Computed values

CoSi2 (space group Fm-3m), interstitial P, most stable site, P takes a site of Co and pushes that atom out, P next to 1 Co and 8 Si, host Co displaced off the lattice sites
functional: r²SCAN
vibrational energy ħω of P in the fixed host (lowest of three modes): 34 meV
vibrational energy ħω of P in the fixed host (middle of three modes): 34 meV
vibrational energy ħω of P in the fixed host (highest of three modes): 52 meV

orthorhombic hafnium(IV) oxide (HfO₂) (space group Pca2₁), Hᵢ-Hᵢ associate, charge -2, C1 symmetry, atom: the defect's H with the shorter distance to its nearest Hf, with 3 Hf, 4 O and 1 H as neighbours
functional: r²SCAN
single-atom (Einstein) wavenumber (stiffest axis, with all other atoms held): 1687 cm-1
single-atom (Einstein) wavenumber (middle axis, with all other atoms held): 1290 cm-1
single-atom (Einstein) wavenumber (softest axis, with all other atoms held): 919 cm-1

oxygen diffusing through bulk aluminum
functional: RPBE
remark: the same calculation in r2SCAN missed its lab check
migration barrier of the interstitial O: 1.01 eV

elementary step HI* + F* ⟶ HF* + I* on F-precovered Ru(0001) at 11.8 F per nm², in-plane cell area 1.02 nm²
functional: rev-vdW-DF2
remark: this method missed its lab check on clean surfaces' barriers; the barrier may be far too high, as the top wasn't joined to the reactant; a lower path, on which other bonds change too, may exist; no saddle, as the path falls straight to the products
energy of the proposed path's top above the separately adsorbed reactants: 0.39 eV

pristine Mo(110), O atom (bonded to C and Ru, and to 2 Mo of the surface) of intact adsorbed Ru(acac)3, coverage 0.65 × 10¹⁴ cm⁻²
functional: PBEsol ΔSCF on r2SCAN+rVV10 geometries
remark: not checked against measurements; partly dissociated, with a bond stretched by over 18%; at best metastable, as a reacted form is lower
core-level O 1s binding-energy shift (relative to O bonded to 2 H in gaseous H2O, after adding the adsorbate-free surface's work function): -3.20 eV

O_i in the interfacial region of SiO₂ on Si(110), in a-SiO₂ 5.7 Å from interface 2, nearest neighbours 1 H + 1 O when q = 0, 1 H + 1 Si when q = -2
functional: HSE
remark: one site in one model; the defect moves or rebonds away from this site; not converged with the cell's size; this method missed its lab check
effective correlation energy U (charge -1): -0.92 eV

dehydrated a-SiO₂ surface carrying free OH groups (1.4 per nm²) alongside strained, exposed Si atoms, C atom (bonded to 2 H, C and Si) of intact adsorbed (3-aminopropyl)triethoxysilane, coverage 0.69 × 10¹⁴ cm⁻²
functional: HSE06 ΔSCF on r2SCAN+rVV10 geometries
remark: its lab check passed, but had no case like this; one small patch, and a learned potential made the glass; the surface is metastable, as it has a lower form
core-level C 1s binding energy (from the vacuum level of the adsorbate-free surface, calibrated to one measured line): 290.25 eV

gaseous CrO2(OH), name: hydroxodioxochromium
functional: G0W0@ωB97X-D3(BJ)//ωB97X-D3(BJ)
remark: not checked against measurements
binding energy of occupied level 1 (counted from the highest, with levels of like energy grouped): 10.8 eV
binding energy of occupied level 2 (counted from the highest, with levels of like energy grouped): 11.9 eV
binding energy of occupied level 3 (counted from the highest, with levels of like energy grouped): 12.8 eV
binding energy of occupied level 4 (counted from the highest, with levels of like energy grouped): 12.8 eV
binding energy of occupied level 5 (counted from the highest, with levels of like energy grouped): 13.7 eV
binding energy of occupied level 6 (counted from the highest, with levels of like energy grouped): 14.1 eV

otherwise H-covered 3C-SiC(001)-2×1, reaction SiH2(g) + CH3* → CH2(SiH3)* (insertion in a surface bond) at a surface Si atom, a neighbouring Si bears H, 1.52 nm² cell
functional: HSE06-D3(BJ)//r2SCAN+rVV10
remark: not checked against measurements; a structure isn't fully relaxed
adsorption energy before reaction (negative if bound): -0.46 eV
reaction energy (from the separated reactants to the product): -2.77 eV

vapor-phase conversion of SiH₂ClCH₂CH₃ and Zn(C₂H₅)₂ into SiH₂(CH₂CH₃)₂ and Zn(C₂H₅)Cl by exchange of ligands
functional: transition-state theory with Eckart tunneling on r2SCAN-D4//ωB97X-D3(BJ)
remark: not checked against measurements
log10 of the rate constant in cm³ molecule⁻¹ s⁻¹ (100 °C, high-pressure limit): -27.7
log10 of the rate constant in cm³ molecule⁻¹ s⁻¹ (200 °C, high-pressure limit): -25.3
log10 of the rate constant in cm³ molecule⁻¹ s⁻¹ (300 °C, high-pressure limit): -23.6
log10 of the rate constant in cm³ molecule⁻¹ s⁻¹ (400 °C, high-pressure limit): -22.4

bare cubic TaN(100), distorted, surface N atom (bonded to 4 Ta, and to Si of the adsorbate; 0.3 Å above the adsorbate-free surface's top heavy atom) beside intact adsorbed Si2Cl6, coverage 0.65 per nm²
functional: PBEsol ΔSCF on r2SCAN+rVV10 geometries
remark: its lab check passed, but had no case like this; the thin slab distorts; the surface is metastable, as it has a lower form; partly dissociated, with a bond stretched by over 18%; the slab is probably too thin, so it may be 0.4 eV off
core-level N 1s binding energy (from the Fermi level, calibrated to one measured line): 398.16 eV
core-level N 1s binding-energy shift (relative to the substrate's own line): -0.48 eV

amorphous InGaZnO₄ surface model (OH coverage = 6.9 nm⁻²), band of the O-H stretch of OH bonded to Ga (one mode per cell) at the reacting site before the step O-H* + WF6 → O-WF5* + HF, in-plane cell area of 1.2 nm²
functional: rev-vdW-DF2
remark: one small patch, and a learned potential made the glass
mean length of the stretching bonds: 0.973 Å